Calculated properties

At the PBEsol level, a thin (110)-oriented layer of La1 Ni3 Zn2 (about 12 Å thick, orientation given in the ordered crystal's axes, with cobalt in place of the outermost nickel) shows a work function of 3.56 eV.

According to PBEsol, a (1 0 0)-oriented Bi1 Pd4 Pt4 surface in I4/mmm (8.5 Å slab) has a work function of 4.88 eV.